According to HSE06 on r2SCAN+rVV10 geometries, polar orthorhombic (Pca21) ZrO<sub>2</sub> ((011) film, equibiaxial strain +3%, lowest known unconstrained path from this search for polarization switching in 32 f.u.) (remark: not checked against measurements; the path passes a structure below both polar states) has a transition-state energy for polarization switching, relative to the initial polar state of 26.2 meV per formula unit.
According to binary-encounter-Bethe (BEB) theory on G0W0 levels//ωB97X-D3(BJ), gaseous MoO (name: molybdenum monoxide) (remark: not checked against measurements) has a total electron ionization (EI) cross-section maximum of 7.77 Å² and an electron impact energy at maximum σ<sub>ion</sub> of 70 eV.
According to HSE06 (partly with r2SCAN force constants) + T-matrix and Boltzmann transport, S on Ge's site in diamond-cubic Ge (space group Fd-3m) (charge +2, no free-carrier scattering, 1e20 defects/cm³) (remark: the same calculation in r2SCAN missed its lab check on dopants that give free carriers; from a small supercell, whose images affect the defect strongly) has a phonon thermal conductivity k<sub>ph</sub> at room temperature for a Casimir length of 20 nm of 7.48 W m-1 K-1, a phonon thermal conductivity k<sub>ph</sub> at room temperature for a Casimir length of 100 nm of 15.4 W m-1 K-1 and a phonon thermal conductivity k<sub>ph</sub> at room temperature for a Casimir length of 1000 nm of 27.9 W m-1 K-1.
According to PBEsol ΔSCF on r2SCAN+rVV10 geometries, a C atom (in C4H12N2P; bonded to 3 H and N; one of 4 alike) of the adsorbed product of the step O-H* + P(NMe2)3 → O-P(NMe2)2* + HNMe2 on (101) face of alpha-cristobalite SiO<sub>2</sub> carrying 4.9 hydroxyls per square nanometre as single silanols (coverage 0.61 × 10¹⁴ cm⁻²) (remark: its lab check passed, but had no case like this; the product may have lower forms) has a BE(C 1s) relative to E<sub>vac</sub> of the surface prior to adsorption (single-line experimental calibration) of 291.47 eV.
According to RPBE on r2SCAN+rVV10 geometries, a shorted capacitor of tetragonal (P4mm) PbTiO3 (001) between Ru-ended RuAl(001) electrodes (16 cation planes thick, ending in TiO2 below and PbO above, CsCl-type RuAl strained to fit the film, abrupt single-domain model, at the top electrode) (remark: the same calculation in r2SCAN+rVV10 missed its lab check; the electrode is strained by up to 8.0%; carriers spilled into the film in r2SCAN+rVV10, so barriers and fields reflect a pinned band edge, not the interface; includes any change in the interface's bonding) has a change in electron barrier height on polarisation reversal (pointing away from the electrode minus towards it) of -0.11 eV.
According to r2SCAN meta-GGA, an O atom (bonded to 3 In and 1 Zn; 3.71 Å from the defect) at an O vacancy holding two H (charge 0; as two H on metals; the missing O was bonded to 3 In and 1 Zn; nearest metals In at 2.0 Å, Zn at 2.1 Å, In at 2.2 Å, In at 2.3 Å and Zn at 3.6 Å) in amorphous In-Ga-Zn oxide (In:Ga:Zn = 2:1:2) (remark: not checked against measurements; a learned potential made the glass; with the core hole its sign may differ) has an initial-state O 1s core-level binding energy shift relative to the O average in the defect-free film of 0.62 eV and a defect-induced initial-state shift in the O 1s binding energy of the same atom of 0.10 eV.
At the r2SCAN with semicore states level, an In atom (bonded to 6 O at 2.11 to 2.33 Å) in amorphous oxide with a metal composition of In:Ga:Zn = 4:1:1 (melt-quench model no. 5, without defects) (remark: such values missed their lab check, which had only other elements; a learned potential made the glass; the sign means little, as η is near 1) shows a ¹¹⁵In quadrupole coupling C_Q (eQV_zz/h) of -99 MHz.
According to HSE06 hybrid DFT, O interstitial near the interface of SiO<sub>2</sub> on the (0001) and (000-1) faces of 4H-SiC, model 3 (0.7 Å into the amorphous SiO2 from interface 1, the Si face, (0001), of 4H-SiC against SiO2, bonded to 1 C + 1 Si at charge +2, bonded to 2 Si at charge -2) (remark: one site in one model; one charge is only metastable; a charge may be bound only by the small cell; this method missed its lab check) has an ε<sub>vert</sub>(-1 → 0) − E<sub>VBM</sub> of 4H-SiC of 3.34 eV, a relaxation energy after the vertical transition from charge -1 to 0 of 0.25 eV and a configuration coordinate displacement ΔQ for the 0/-1 transition of 1.0 amu^½ Å.
At the HSE06 hybrid DFT level, O_i near the a-HfO<sub>2</sub>/a-InGa<sub>3</sub>Zn<sub>2</sub>O<sub>8</sub> interface (3.4 Å from interface 2 in a-HfO<sub>2</sub>, coordinated by 2 Hf and 1 O in the +2 charge state and by 3 Hf in the -2 charge state) (remark: one site in one model; the defect moves or rebonds away from this site; its depth differs with its charge) shows a total spin magnetic moment (q = -2) of 0.00 Bohr magnetons, a shortest interatomic distance from the O atom to a bonded neighbour, Hf, charge state -2 of 1.998 Å and an IAO partial charge on O (charge state -2) of -0.76 e.
At the r2SCAN meta-GGA level, the 90 O atoms in amorphous oxide with a metal composition of In:Ga:Zn = 2:1:3 (melt-quench model no. 3, without defects) (remark: not checked against measurements; a learned potential made the glass) shows a mean initial-state ΔE<sub>B</sub>(O 1s) for the 8 sites with 2 Ga + 1 Zn coordination (zero at the mean of all O sites) of 0.08 eV, a mean initial-state ΔE<sub>B</sub>(O 1s) for the 4 sites with 1 Ga + 3 Zn coordination (zero at the mean of all O sites) of 0.30 eV, a mean initial-state ΔE<sub>B</sub>(O 1s) for the 4 sites with 2 In + 1 Ga coordination (zero at the mean of all O sites) of 0.07 eV, an initial-state ⟨ΔE<sub>B</sub>⟩ for O 1s (11 sites coordinated by 2 In, 1 Ga and 1 Zn, relative to ⟨E<sub>B</sub>⟩ of all O sites) of 0.03 eV, a mean initial-state ΔE<sub>B</sub>(O 1s) for the 8 sites with 2 In + 1 Zn coordination (zero at the mean of all O sites) of -0.32 eV and a mean initial-state ΔE<sub>B</sub>(O 1s) for the 15 sites with 2 In + 2 Zn coordination (zero at the mean of all O sites) of -0.06 eV.
At the RPBE//rev-vdW-DF2 level, the reaction cyclo[CH(SiI<sub>3</sub>)CHCHCHCH]* → cyclo[CH(SiI<sub>2</sub>)CHCHCHCH]* + I* on Si-terminated Mo<sub>5</sub>Si<sub>3</sub>(110) (remark: an earlier saddle may be higher) shows an energy barrier for the surface reaction from the adsorbed initial state of 0.54 eV and an E<sub>a</sub>,app (from the gas-phase reactant) of 0.31 eV.
According to ωB97X-D3(BJ), the gas-phase protolysis Pt(CH3)2(cod) + CH3CH2OH → Pt(CH3CH2O)(CH3)(cod) + CH4 (cod: 1,5-cyclooctadiene) has a r(Pt–O) for the bond formed in the first product of 1.97 Å, a first-product Mayer bond order for the newly created Pt–O bond of 0.70, a first product's Hirshfeld charge on platinum of 0.44 e, an interatomic distance R(H-C) of the newly created bond in the second product of 1.10 Å and a second-product Mayer bond order for the newly created H–C bond of 1.00.
At the RPBE on rescaled r2SCAN geometries level, cleavage through a sheet of Au on Ru sites in the (0001) plane of Ru (space group P63/mmc) (3.95 Au per nm² or 1 per 4 primitive cells of the plane, neutral cell, cut between atomic planes 2.13 Å apart) (remark: not checked against measurements) shows a relaxed W<sub>sep</sub> (total for the two surfaces) of 3.83 J m⁻².
At the r2SCAN ΔSCF on r2SCAN+rVV10 geometries level, an N atom (in C11H24N3Zr; bonded to 2 C and Zr; accepting an H bond from O; one of 2 alike) of reacted ZrCp(NMe2)3 (turned into C11H24N3Zr (with H from the slab, on O)) on amorphous Al<sub>2</sub>O<sub>3</sub> surface at a coverage of 7.2 OH per nm² (coverage 0.45 × 10¹⁴ cm⁻²) (remark: not checked against measurements; one small patch, and a learned potential made the glass; the surface is metastable, as it has a lower form; other products may be lower) shows a N 1s BE shift relative to the average over 3 N atoms with 2 C and one Zr neighbor in free ZrCp(NMe2)3 molecules of 0.15 eV, an initial-state part of the N 1s shift (relative to N bonded to 2 C and Zr in gaseous ZrCp(NMe2)3, a mean over 3 such atoms) of 0.91 eV and a final-state (screening) part of the N 1s shift (relative to N bonded to 2 C and Zr in gaseous ZrCp(NMe2)3, a mean over 3 such atoms) of -0.76 eV.
At the optB88-vdW//rev-vdW-DF2 level, the reaction 3 Ni(tmeda)Cl2(g) + 1/2 [AlCl3]2(g) + 9/2 H2(g) → Ni3Al(s) + 3 tmeda(g) + 9 HCl(g) (tmeda: tetramethylethylenediamine) (remark: this method missed its lab check, putting depositions too far uphill) shows a reaction energy (electronic) of 4.68 eV, a reaction free energy at 200 °C with each gas at 1 bar of 0.99 eV, a reaction free energy at 300 °C with each gas at 1 bar of 0.28 eV and a reaction free energy at 400 °C with each gas at 1 bar of -0.42 eV.
According to r2SCAN+rVV10 on rev-vdW-DF2 geometries, an ordered monolayer of the phosphonic acid C12H11O3P (R-PO(OH)2 → RPO3H* + ½ H2, R = biphenyl-4-yl) on pristine (111) facet of Pt (remark: not checked against measurements; a small difference, which magnifies errors) has a ΔE<sub>rxn</sub> per additional molecule for a coverage change from 3.75 to 4.28 nm⁻² (exothermic if negative) of -1.9 eV.
According to rev-vdW-DF2, the band of the bend of GeH bonded to three Si (2 modes per cell) at the reacting site before the step O-H* + HfCl4 → O-HfCl3* + HCl on Si<sub>0.5</sub>Ge<sub>0.5</sub>(100) with OH on the Si atom and H on the Ge atom of every dimer, alternating sides along the row (1.2 nm² supercell) (remark: not checked against measurements; one random arrangement of the alloy) has an IR intensity per cell from the dynamic dipole normal to the surface of 0.9 km/mol.
According to LAK ΔSCF on r2SCAN geometries, an O atom (neighbours Zn at 1.90 Å (which has 4 O), Zn at 2.01 Å (4 O), Zn at 2.02 Å (4 O), In at 2.08 Å (5 O); 2.39 Å from the defect) at an O vacancy (charge +2; the missing O was bonded to 2 In and 2 Zn; nearest metals Zn at 2.1 Å, Zn at 2.5 Å, In at 2.5 Å, Zn at 2.9 Å and In at 2.9 Å) in amorphous ternary oxide containing indium and zinc in a mole ratio of 1 to 3 (remark: not checked against measurements; a learned potential made the glass; includes a lasting rearrangement of the glass; without the cell's charged background, about 0.2 eV higher per unit of positive charge) has a core-electron binding energy shift ΔCEBE of O 1s from the O mean in the defect-free film of 0.47 eV.
According to r2SCAN+rVV10, a top Al atom (originally bonded to 5 F) carrying 2 CO on α-AlF<sub>3</sub> (11-20) (surface unit cell of 1.39 nm²) (remark: a state may be metastable) has a Bader atomic charge of Al of 2.62 e, a Q<sub>Bader</sub>(ligands, total) of 0.02 e, a distance the Al atom is displaced outwards of 0.00 Å, a shortest Al–surface bond length of 1.74 Å and a number of surface bonds retained by the Al atom of 4.
According to harmonic transition-state theory on rev-vdW-DF2, the reaction Ti(N(CH3)2)3(Cp)* + H* → Ti(N(CH3)2)3* + CpH* on Si-terminated C49-TiSi2(021) (axes a < c < b) (remark: this method missed its lab check on barriers; the path may rise further; only an estimate, as no saddle converged) has a 200 °C forward rate constant per site at unit coverages, log10(k/s⁻¹) of -3.6, a 300 °C forward rate constant per site at unit coverages, log10(k/s⁻¹) of -0.5, a 400 °C forward rate constant per site at unit coverages, log10(k/s⁻¹) of 1.8 and a common logarithm of the rate constant of the back reaction in s⁻¹ per site, at 300 °C and unit coverages of -4.9.
According to BEEF-vdW on rescaled rev-vdW-DF2 geometries, substitutional Pd at the Zr site 4.3 Å below the Si-terminated ZrSi<sub>2</sub>(021) surface (axes c < a < b) (remark: the same calculation in rev-vdW-DF2 missed its lab check on pure metals) has a substitution energy E<sub>sub</sub> (Pd on the Zr site, elemental solid reference states) of 3.11 eV and a segregation energy relative to the equivalent site 4.6 Å below the surface (negative if this site is favored) of 0.14 eV.
According to LAK ΔSCF on r2SCAN geometries, an In atom (with a share of the trapped electrons; neighbours O at 2.11, 2.13 and 2.13 Å; nearest metal Ga at 2.63 Å; 1.46 Å from the defect) at an O vacancy (charge 0; the missing O was bonded to 2 In and 1 Ga; nearest metals In at 1.5 Å, Ga at 1.7 Å, Zn at 2.5 Å, In at 2.7 Å and Ga at 3.0 Å) in a-InGaZnO<sub>4</sub> (low density, 4.75 g/cc) (remark: not checked against measurements; a learned potential made the glass; includes a lasting rearrangement of the glass) has a core-electron binding energy shift ΔCEBE of In 3d from the In mean in the defect-free film of -0.02 eV.
At the harmonic transition-state theory on optB88-vdW//rev-vdW-DF2 level, the reaction Al(EtCp)Cl2* → Al(EtCp)Cl* + Cl* on Al/Co-terminated CoAl(110) (remark: the same calculation in rev-vdW-DF2 missed its lab check on barriers; an adsorbate's ring lies on the surface, and has nearly left its metal) shows a log10(k<sub>1</sub>/s⁻¹), forward step, T = 200 °C of 11.4, a log10(k<sub>1</sub>/s⁻¹), forward step, T = 300 °C of 11.6, a log10(k<sub>1</sub>/s⁻¹), forward step, T = 400 °C of 11.8 and a common logarithm of the rate constant of the back reaction in s⁻¹ per site, at 300 °C and unit coverages of 10.5.
According to DFT (PBEsol), the band of the bend of OH bonded to two Hf and Mo (the higher in wavenumber of 2 such; one mode per cell) at the reacting site before the step O-H* + O-MoO2Cl* → (O)2MoO2* + HCl (earlier: MoO2Cl2 binds at O-H and loses Cl as HCl) on hydroxylated m-HfO<sub>2</sub>(001) with 7.6 bridging OH/nm² (1.1 nm² supercell) (remark: not checked against measurements) has an IR intensity per cell from the dynamic dipole normal to the surface of 31 km/mol.